Calculated properties

Within harmonic transition-state theory on RPBE//rev-vdW-DF2, the reaction HCOOH* → COOH* + H* on Rh(100) is found to have a log₁₀ of the forward rate constant k_f (s⁻¹) at 200 °C of 6.6, a log₁₀ of the forward rate constant k_f (s⁻¹) at 300 °C of 7.4, a log₁₀ of the forward rate constant k_f (s⁻¹) at 400 °C of 8.0, a common logarithm of the rate constant of the back reaction in s⁻¹ per site, at 300 °C and unit coverages of 4.0 and a log10 of the reactive sticking probability at 300 °C of -7.5.
Within r2SCAN+rVV10, a free-standing (10-10) film of 6 cation layers cut from wurtzite (P63mc) ZnO (2×1 cell, bare, doped with 1 Ca for Zn per 34 Å² cell, dopants in the outermost cation layer) (remark: not checked against measurements; the k-mesh can miss a band edge) is found to have an ionization potential (IP) at the face nearest the dopants of 3.89 eV, an IE (face away from the dopants) of 5.93 eV, an electron affinity (E_vac − E_C), near-dopant face of 2.75 eV, an electron affinity (E_vac − E_C), far face of 4.79 eV and a theoretical band gap (counting any surface states) of 1.1 eV.
A Mo-for-Ti substitution (MoTi) in rutile TiO₂ in #136 (net spin 1 μB at charge +1 and 2 μB at charge 0) was studied in DD-r2SCAN (remark: depends on the cell's size; such barriers missed their lab check, and real ones can be far lower), where its activation barrier for capture of an electron at charge +1, Marcus model equals 0.00 eV.
Within HSE06 on r2SCAN geometries, an extra Ni atom in amorphous SiO2 of low density (Fermi level at mid-gap) (remark: not checked against measurements; the glass is a bond-switching model; a higher charge may be more stable) is found to have a ground-state charge state of 1 e.
A Mn-for-Ga substitution next to H in an interstitial position (Mn_Ga–Hᵢ) in wurtzite GaN in #186 (net spin 3 μB at charge +2 and 4 μB at charge +1) was studied in HISS (remark: the pair isn't bound at some charges; such values missed their lab check), where its vertical emission energy for radiative capture of an electron by the defect in charge state +2 equals 2.98 eV and its vertical absorption energy for exciting a valence band electron to the defect at charge +2 equals 1.08 eV.
N on O's site next to a vacancy of O in rutile GeO2 in P42/mnm (charge +4, C1 but nearly Cs symmetry, local vibrational mode: the highest of 2, mainly a stretch of O-N) was studied in r2SCAN meta-GGA (remark: its lab check passed, but had no case like this), where its harmonic vibrational frequency equals 1247 cm^-1, its harmonic LVM frequency (defect nitrogen as ¹⁵N instead of ¹⁴N) equals 1226 cm^-1 and its harmonic vibrational frequency with ¹⁸O substituted for ¹⁶O at an O site 1.31 Å from the defect N atom equals 1214 cm^-1.
An O atom (bonded to 3 Ga; 3.89 Å from the defect) at an O vacancy with one H 3.6 Å away (charge -1; as H on metal; the missing O was bonded to 1 In and 2 Ga; the metals nearest to the vacant site are In at 1.5 Å, Ga at 1.7 Å, In at 2.5 Å, Ga at 3.0 Å and Ga at 3.3 Å) in a-InGaO (In:Ga = 1:2) was studied in HSE06 on r2SCAN geometries (remark: such values missed their lab check; a learned potential made the glass; metals trap two of the electrons, and in HSE06 such forms are almost never as stable as charge +1), where its oxygen-17 quadrupolar coupling C_Q equals 6.02 MHz.
Within optB88-vdW//rev-vdW-DF2, the surface reaction IrCl₃(ads) + B(ads) → IrCl₂(ads) + BCl(ads) on Ir(111) bearing 21.3 preadsorbed B per nm² (1.03 nm² cell) (remark: the same calculation in rev-vdW-DF2 missed its lab check on clean surfaces' barriers; the surface itself rearranges; it may split as it lands; the saddle has no imaginary mode on a rigid slab; the layer rearranges into a higher form than its reference, and a lower one may exist; the search may have missed a lower arrangement of the layer; the barrier may be too low, as DFT didn't follow the whole path) is found to have an E_TS − E_IS, with the reactants adsorbed separately as the initial state of 0.17 eV.
Within G0W0@ωB97X-D3(BJ)//ωB97X-D3(BJ), gaseous Ir(PF3) (name: (trifluorophosphine)iridium) (remark: not checked against measurements) is found to have an IE of occupied level 13, numbered from the top with degenerate levels merged of 22.4 eV, an IE of occupied level 14, numbered from the top with degenerate levels merged of 38.0 eV and an IE of occupied level 15, numbered from the top with degenerate levels merged of 39.6 eV.
The etch step CF3I(g) → I and CF3, at the surface (CF3I breaking its C-I bond) on monolayer MoS₂ with one in 16 top-layer S atoms missing (1.40 nm² cell) was studied in r2SCAN+rVV10 (remark: not checked against measurements), where its energy change on adsorption of the intact reactant (negative if bound) equals -0.37 eV and its product energy relative to the separated reactants equals -0.01 eV.
A free-standing 1.83 nm thick (110) film of TiAl in P4/mmm (indices of the four-atom cell, 13 atomic layers, both faces Al-terminated) was studied in r2SCAN meta-GGA (remark: magnetic here, unlike the bulk, perhaps spuriously; functionals differ widely on its moments), where its largest atomic moment, m_max equals 0.73 Bohr magnetons, its lowest site magnetic moment (largest moment taken as positive) equals -0.22 Bohr magnetons and its summed site magnetic moments Σm_i per 13-atom cell equals 0.99 Bohr magnetons.
Within CCSD(T)//ωB97X-D3(BJ), the gas-phase ion-pair formation e⁻ + Ni(CO)(PMe3) → Ni(CO)⁻ + PMe3⁺ + e⁻ (remark: not checked against measurements; some of this molecule's thresholds have a large triples correction) is found to have a thermochemical onset at 0 K of 9.20 eV.
Be on Al's site in alpha-Al2O3 in R-3c (charge -1, C3 symmetry, atom: the defect's Be, with 3 O as neighbours) was studied in RPBE at r2SCAN's lattice, where its ω_E (stiffest axis, all other atoms clamped) equals 675 cm^-1.
Within HSE06 on r2SCAN geometries, an O atom (bonded to 1 Ga and 2 Zn; 2.86 Å from the defect) at an O vacancy holding one H (charge +1; as H on metal; the missing O was bonded to 2 In and 2 Zn; nearest metals Zn at 2.0 Å, In at 2.1 Å, In at 2.4 Å, Zn at 2.5 Å and Zn at 3.5 Å) in amorphous 2:1:3 indium-gallium-zinc oxide (remark: such values missed their lab check; a learned potential made the glass) is found to have an oxygen-17 quadrupolar coupling C_Q of 4.70 MHz.
An N atom (bonded to 2 C and Ta, and to Hf of the surface; one of 2 alike) of intact adsorbed Ta(NMe2)5 on bare monoclinic-phase HfO₂ (1̄11) substrate (coverage 0.76 per nm²) was studied in r2SCAN ΔSCF on r2SCAN+rVV10 geometries (remark: its lab check passed, but had no case like this; partly dissociated, with a bond stretched by over 18%), where its N 1s binding energy (referenced to the vacuum level of the adsorbate-free surface, calibrated to one measured line) equals 402.83 eV.
subsurface oxygen occupying an interstitial position in Al-terminated NiAl(100) (the most weakly bound atom of an adsorbed layer of 10.6 O atoms/nm² (7 per cell), with the others left on the surface, most stable site 2.15 to 4.3 Å deep) was studied in BEEF-vdW on rescaled rev-vdW-DF2 geometries (remark: the same calculation in rev-vdW-DF2 missed its lab check on pure metals; the layer reconstructs the surface, and other reconstructions may be lower; a whole plane shifted sideways, so it may depend on the slab's size; metastable, as a structure with another adatom moved lies lower; reference state: metastable, as a structure with a displaced host atom lies lower), where its energy relative to adsorbed O equals 3.25 eV.
the gas-phase ion-pair formation e⁻ + SbH2(NEt2) → SbH2⁻ + NEt2⁺ (rearranged) + e⁻ was studied in r2SCAN-D4//ωB97X-D3(BJ) (remark: not checked against measurements), where its thermochemical onset at 0 K equals 5.72 eV.
Within ωB97M-V//ωB97X-D3(BJ), the gas-phase oxidative addition WCp2 + H2 → WH2Cp2 (remark: this method missed its lab check on transition metals' reaction enthalpies; strong spin-orbit coupling is left out) is found to have a Gibbs free energy of reaction at 400 °C and 1 bar of -71.2 kJ/mol.
An O atom (bonded to 2 Si at 1.62 to 1.63 Å with an angle of 129°; 4.1 Å from the defect's centre; 2.1 Å into the amorphous SiO2 from the interface) at an O dangling bond (backed by one Si) with added CH3 (charge 0; 4.8 Å into the amorphous SiO2 from the interface) in a stack of SiO₂ film on the Si(001) substrate was studied in HSE06 ΔSCF (remark: atoms' shifts narrowly missed their lab check; one small model of the interface), where its O 1s binding energy shift relative to the average inside the defect-free amorphous SiO₂ equals -0.60 eV.
Within r2SCAN meta-GGA, an O atom (bonded to 3 In and 1 Ga; 2.56 Å from the defect) at interstitial H (charge +1; as a hydroxyl; nearest metals In at 2.6 Å, Ga at 2.6 Å, Ga at 2.7 Å, In at 2.9 Å and In at 2.9 Å) in a-InGaO (In:Ga = 3:1) (remark: not checked against measurements; a learned potential made the glass; without the cell's charged background, about 0.2 eV higher per unit of positive charge; with the core hole its sign may differ) is found to have an initial-state oxygen 1s core-electron binding energy minus its mean value in the film without defects of 0.26 eV and an O 1s BE shift (initial state only, same atom, defective minus pristine) of 0.08 eV.
A Li-for-Al substitution next to a Ti-for-Al substitution (LiAl–TiAl) in w-AlN (charge 0, spin 1/2, about Cs symmetry, nucleus: N with 3 Al at 1.89 Å and 1 Li at 2.34 Å, with the most spin) was studied in HSE06 hybrid DFT, where its spin-up minus spin-down p occupation in the atom's PAW sphere equals 0.489 electrons.
the second intermediate in the aqueous cleavage of the Si-Ge bond of Si(OH)₃-Ge(GeH₃)₃ (a cluster model of SiGe) by F⁻ (3 further explicit waters, etchant at 1 mol/L, associative path; at this point: with the bond broken and a new group on the center) was studied in ωB97M-V/SMD//B3LYP-D4, where its IAO atomic charge at the Si centre equals 1.99 e, its IAO charge on the leaving Ge equals -0.43 e and its Si-F WBO (newly formed bond) equals 0.62.
Within LAK on r2SCAN geometries, Zn₂SnO₄ (P₄₁₂₂), with 12.5% of Zn replaced by Al (3.1 × 10^21 cm^-3) (periodic array of neutral dopants, site beside 6 O, at the undoped r2SCAN lattice, no spin-orbit coupling) (remark: the same calculation in HSE06 missed its lab check) is found to have an optical (conductivity) effective mass of electrons of 0.608 m_e and a bare plasma frequency ω_p of 2.65 eV.
A surface Al atom (bonded to 8 Al, and to O of the adsorbate; 0.2 Å above the adsorbate-free surface's top heavy atom; one of 2 alike) beside reacted RuO4 (split into O3Ru (on Al) and O (on Al)) on bare (111)-oriented aluminum surface (coverage 0.91 per nm²) was studied in r2SCAN ΔSCF on r2SCAN+rVV10 geometries (remark: its lab check passed, but had no case like this; other products may be lower), where its Al 2p3/2 core-level binding energy relative to E_F (calibrated against one experimental peak) equals 73.15 eV, its Al 2p3/2 CLS relative to the substrate component equals 0.50 eV, its initial-state contribution to the Al 2p3/2 core-level shift relative to the substrate peak equals 0.45 eV and its final-state term of ΔE_B(Al 2p3/2) relative to the substrate peak equals 0.05 eV.
Ge on La's site next to Zr on La's site in hexagonal La2O3 in P-3m1 (charge -2, atom: Ge with 3 O at 1.99 to 2.58 Å and 1 La at 3.19 Å, part of the defect) was studied in PBEsol ΔSCF on r2SCAN geometries (remark: such values missed their lab check), where its Ge 2p core-level binding energy shift relative to substitutional Ge on the La site in charge state +1 equals -2.46 eV.
a single Pt adatom on Si(100)-(2×1), with one H on each dimer atom (including any reaction with the surface) was studied in HSE06+D3(BJ)//r2SCAN+rVV10 (remark: the same calculation in r2SCAN+rVV10 missed its lab check; an atom lies within the surface; it reacts with the surface, and a lower structure may well be missing), where its binding energy relative to the free atom (positive = bound) equals 5.18 eV.
The etch step *YF2 + *O + HF(g) + H2O(g) → *YF2-F + *O-H + H2O(g) (HF splitting its H-F bond over YF2 and O, with H2O as the proton's relay) on fluorinated bixbyite Y2O3(111), with 9.3 F per nm² (at a site with one Y that starts bonded to O at 2.20, O at 2.22, O at 2.28, O at 2.33, F at 2.29 and F at 2.38 Å, 1.94 nm² cell) was studied in rev-vdW-DF2//r2SCAN+rVV10 (remark: not checked against measurements; no saddle was found; the barrier from the intact adsorbed state is unknown; the surface has many forms, and lower ones may exist), where its overall activation energy (maximum energy rise from any state to any later state, desorption included) equals 0.56 eV.
Within RPBE//r2SCAN+rVV10, the etch step H(g) → H (on the site's neighbour Ge), with the surface's Ge-Ge parted (the first reaction of H• near the Ge-Ge back bond of (*Ge)2(*GeBr)GeBr) on Ge(100)-2×1 with the dangling bond of every dimer atom saturated by one Br (1.28 nm² cell) (remark: r2SCAN+rVV10 missed its lab check on barriers; a lower path may exist; another bond may react more easily; semilocal DFT tends to lower or remove radicals' barriers; the saddle may be that of another motion) is found to have an activation barrier relative to the adsorbed reactants of 0.13 eV, an E(TS) − E(separated reactants) of 0.21 eV, a back-reaction barrier of 1.12 eV and an overall activation barrier ΔE‡ (largest uphill difference between any state and a subsequent one) of 0.21 eV.
Within r2SCAN meta-GGA, N on O's site next to interstitial H in InGaZnO4 in P2/m (with its cations ordered, on the O site with 2 Ga + 2 Zn neighbours at a mean 2.03 Å, net spin 1 μB at charge +3 and 0 μB at charge +2, in a metastable form at charge +2) (remark: one charge is never the lowest (negative U); the pair isn't bound at some charges; one charge would lose its carrier to a band; from an extrapolated curve; such barriers missed their lab check, and real ones can be far lower) is found to have a classical electron-capture energy barrier from the crossing of the configuration-coordinate curves, initial charge +3 of 0.04 eV, an activation barrier for capture of an electron at charge +3, Marcus model of 0.07 eV, a classical barrier to hole trapping by the defect in charge state +2, from configuration-coordinate curves of 0.31 eV and a Marcus barrier height for hole trapping at the defect with charge +2 of 0.31 eV.
An O atom (bonded to 2 In and 1 Ga at 1.82 to 2.19 Å) in amorphous 1:2:1 indium-gallium-zinc oxide (defect-free, quenched sample 8) was studied in r2SCAN with semicore states (remark: such values missed their lab check; a learned potential made the glass), where its oxygen-17 quadrupolar coupling C_Q equals 5.28 MHz.
Within HSE06 on r2SCAN geometries, an In atom (neighbours O at 2.04, 2.15, 2.18, 2.20, 2.24 and 2.36 Å; nearest metal Ga at 2.92 Å; 3.67 Å from the defect) at an O vacancy (charge +1; the missing O was bonded to 3 Ga; nearest metals Ga at 2.1 Å, Ga at 2.5 Å, Ga at 2.6 Å, Zn at 2.7 Å and Ga at 3.5 Å) in amorphous 1:3:2 indium-gallium-zinc oxide (remark: not checked against measurements; a learned potential made the glass; this method's Ga and In couplings were 30 to 70% too small in two measured radicals; the isotropic part lacks core polarization; this form is never the stable one in HSE06) is found to have an isotropic part of the ¹¹⁵In hyperfine tensor of 55.6 MHz, a ¹¹⁵In hyperfine interaction along the principal axis of weakest coupling of 53.3 MHz, a second-strongest principal hyperfine coupling to the indium-115 nucleus of 53.5 MHz and a strongest principal hyperfine coupling to the indium-115 nucleus of 59.9 MHz.
Within LAK on r2SCAN geometries, a Zn atom (bonded to 4 O; 2.87 Å from the defect) at interstitial H (charge +1; as a hydroxyl; nearest metals Zn at 2.2 Å, Zn at 2.5 Å, In at 2.7 Å, In at 2.8 Å and Zn at 2.8 Å) in a-InZnO (In:Zn = 1:3) (remark: such values missed their lab check; a learned potential made the glass) is found to have a QCC C_Q for Zn-67 of -18.3 MHz.